Crystal & Case & Functional & Remark & Oxygen-17 quadrupolar coupling C_Q [MHz] \\
\hline
InGaZnO4 (amorphous, quench rate = 270 K/ps) & O atom (bonded to 3 In and 1 Zn; 3.62 Å from the defect) at interstitial H (charge -1; as H on metal; nearest metals Ga at 1.8 Å, Zn at 1.8 Å, Zn at 2.0 Å, Ga at 2.7 Å and In at 3.5 Å) & LAK on r2SCAN geometries & such values missed their lab check; a learned potential made the glass; usually not the lowest form at this charge & 1.83 \\
amorphous InGaZnO_x (In/Ga/Zn molar ratio 2/1/2) & O atom (bonded to 2 In and 1 Zn; 3.55 Å from the defect) at an O vacancy holding one H (charge -1; as H on metal; the missing O was bonded to 3 In and 1 Ga; nearest metals Ga at 1.6 Å, In at 2.2 Å, In at 2.4 Å, In at 2.5 Å and Ga at 3.4 Å) & HSE06 on r2SCAN geometries & such values missed their lab check; a learned potential made the glass; the structure isn't a minimum in HSE06; it may ionize in a larger cell; metals trap two of the electrons, and in HSE06 such forms are almost never as stable as charge +1 & 5.44 \\
amorphous In-Ga-Zn oxide (In:Ga:Zn = 3:1:2) & O atom (bonded to 3 In and 1 Zn; 3.89 Å from the defect) at interstitial H (charge +1; as a hydroxyl; nearest metals Zn at 2.3 Å, Zn at 2.4 Å, In at 2.6 Å, In at 2.6 Å and In at 2.8 Å) & LAK on r2SCAN geometries & such values missed their lab check; a learned potential made the glass & -1.86 \\
am-Ga2O3 & O atom (bonded to 3 Ga at 1.88 to 1.96 Å), defect-free, quenched sample 2 & r2SCAN with semicore states & such values missed their lab check; a learned potential made the glass & 5.60 \\
amorphous InGaZnO_x (In/Ga/Zn molar ratio 1/3/2) & O atom (bonded to 2 Ga and 1 Zn; 2.69 Å from the defect) at an O vacancy (charge +2; the missing O was bonded to 3 Ga; nearest metals Ga at 1.9 Å, Ga at 1.9 Å, Ga at 2.4 Å, Zn at 2.7 Å and Zn at 3.1 Å) & LAK on r2SCAN geometries & such values missed their lab check; a learned potential made the glass & 5.76 \\
amorphous indium zinc oxide with an atomic In:Zn ratio of 1:3 & O atom (bonded to 4 Zn at 1.96 to 2.14 Å), defect-free, quenched sample 3 & r2SCAN with semicore states & such values missed their lab check; a learned potential made the glass; the sign means little, as η is near 1 & -2.21 \\
amorphous InGaZnO_x (In/Ga/Zn molar ratio 2/1/1) & O atom (bonded to 2 In, 1 Ga and 1 Zn at 1.85 to 2.41 Å), defect-free, quenched sample 3 & r2SCAN with semicore states & such values missed their lab check; a learned potential made the glass & -3.00 \\
amorphous indium zinc oxide with an atomic In:Zn ratio of 1:1 & O atom (bonded to 3 In at 2.11 to 2.22 Å), defect-free, quenched sample 4 & HSE06 on r2SCAN geometries & such values missed their lab check; a learned potential made the glass & 3.17 \\